Computed values

Crystal; Symmetry; Case; Theory; Result; experiment
Cu3 Se2 Ta1 Te2; Cmm2; -; r2SCAN meta-GGA; "density 6.61 g/cm³; energy above competing phases 1 meV/atom; cohesive energy 4.12 eV/atom"; -
Cd4 Pa1 Sc3; Im-3m; -; r2SCAN, from the Fermi surface; mean plasma frequency 2.99 eV; -
Al1 As2 K1; P4₂/ncm; -; r2SCAN+rVV10; magnetic moment 0.00 μB/atom; -
Cu3 Rh1 Yb2; R-3m; -; r2SCAN meta-GGA; formation energy -0.40 eV/atom; -
In3 Se2 Ta1; P-6m2; -; DFT (PBEsol); magnetic moment 0.00 μB/atom; -
As2 Sr1 Zn2; P-3m1; -; HSE06 hybrid DFT; calculated band gap 1.19 eV; -
AgBr; P63/mmc; -; r2SCAN meta-GGA; "density 6.42 g/cm³; energy above competing phases 58 meV/atom; cohesive energy 2.50 eV/atom"; "AgBr (Fm-3m): cohesive energy = 119 kcal/mol (six-coordinate structure); AgBr (face centered cubic, Fm-3m): density = 6.47 g/cm³"
NaIr2As2; I4/mmm; -; r2SCAN meta-GGA; volume 19.8 Å³/atom; -
C3 Ti1 W2; R-3m; -; r2SCAN meta-GGA; magnetic moment 0.00 μB/atom; -
Mg1 Pt7; Fm-3m; -; r2SCAN meta-GGA; volume 15.2 Å³/atom; -
NaInAl2Te4; I422; -; r2SCAN meta-GGA; electronic permittivity by r2SCAN 9.27; -
F2 S1 Sc2; P-3m1; -; DFT (PBEsol); formation energy -2.77 eV/atom; -
As3 Ba2 Cu1 Mn2; P6₃/mmc; -; r2SCAN meta-GGA; formation energy -0.91 eV/atom; -
In3 Lu1; Pm-3m; -; r2SCAN meta-GGA; "density 9.09 g/cm³; energy above competing phases -66 meV/atom; cohesive energy 3.30 eV/atom; states at Fermi level 0.48 per eV per atom"; -
CsLaGeTe4; P21; -; r2SCAN meta-GGA; magnetic moment 0.00 μB/atom; -
Ag1 F5 Hf1; I-4; gap: HSE06, wavelength: 589, thickness: 500; PBEsol with independent particles and HSE06's gap; electronic permittivity by independent particles 2.19; -